First-principles data

1. amorphous InGaZnO4, O atom (bonded to 1 In and 2 Ga at 1.84 to 2.24 Å), defect-free quenched configuration #3: LAK on r2SCAN geometries (remark: such values missed their lab check; a learned potential made the glass) ¹⁷O quadrupole coupling C_Q (eQV_zz/h) 3.79 MHz